{"compound": "Mn3Ni3GeP2", "space_group": "P-6", "method": "SevenNet-l3i5 (machine-learned potential)", "arithmetic mean of the Voigt and Reuss shear moduli [GPa]": 59.92, "Hill Young's modulus EH [GPa]": 160.7, "second-order elastic constant C11 [GPa]": 239.3, "second-order elastic constant C12 [GPa]": 128.3, "second-order elastic constant C13 [GPa]": 136.7, "second-order elastic constant C33 [GPa]": 236.2}